Computed values

With r2SCAN+rVV10, we obtain for Al3Se (R-3m) a volume of 19.0 Å³/atom.
With r2SCAN, we obtain for cubic antiperovskite AsNSr₃ a density of 4.44 g/cm³, an energy above competing phases of 28 meV/atom and a cohesive energy of 3.68 eV/atom.
Calculations on B₆Ni₁₂Tb (R3̄m) with r2SCAN yield a bulk modulus of 215 GPa.
Calculations on N₅ScTi₄ (R3̄m) (double counting: following, bands: r2scan, kelvin: 600) with r2SCAN+DMFT at 600 K yield a magnetic ions' share of the states at the poorer edge of the gap by DMFT, taken as 0 if there is no gap or a wide band sets it of 0.00 %.
With r2SCAN+U, we obtain for F₆NiPd (R3̄) a volume of 11.7 Å³/atom.
With r2SCAN, we obtain for Nb₂SSe₂ (P2₁/m) a bulk modulus of 78 GPa.
With r2SCAN, we obtain for In₃Rh₄Y (R3̄m) a density of 10.18 g/cm³, an energy above competing phases of 12 meV/atom, a cohesive energy of 4.79 eV/atom and a states at Fermi level of 0.43 per eV per atom.
Calculations on H5IO6 (P21/c) with r2SCAN+rVV10 yield a formation energy of -0.73 eV/atom. Experimentally, it has a formation enthalpy of -185.78 kcal/mol (from solid iodine and gaseous elements).
With r2SCAN, we obtain for Ca₂Ni₇ (R3̄m) a density of 6.51 g/cm³, an energy above competing phases of -3 meV/atom, a cohesive energy of 4.19 eV/atom and a states at Fermi level of 0.72 per eV per atom.
Calculations on GeMn₂ (P6₃/mmc) with r2SCAN yield a largest atomic moment of 3.69 μB, a magnetisation of 0.00 T, a size of the spin polarisation at Fermi level of 0.00 % and a lead of parallel spins over the best other order of -58 meV per magnetic atom.
Calculations on Be₂Te₃Zn (Cc) with r2SCAN+rVV10 yield a volume of 24.2 Å³/atom.
With r2SCAN, we obtain for the (10-1) surface of Ag3ZrTe4 (Pm) (remark: perhaps lowered by a distortion) a surface energy of 0.16 J/m2.
With r2SCAN+rVV10, we obtain for Cl₂Hf₃Nd₂O₈ (Pbcn) a bulk modulus of 76 GPa.
Calculations on BaLi₂S₄Si (I4̄2m) with r2SCAN yield a volume of 22.0 Å³/atom.
With r2SCAN, we obtain for the (010) surface of Fe₃NiP₂ (Pmc2₁) a work function of 4.81 eV.
Calculations on Cu2InAlS4 (I-4) with HSE06 yield a calculated least direct gap of 2.11 eV, a density of 4.11 g/cm³ and an energy above competing phases of 3 meV/atom.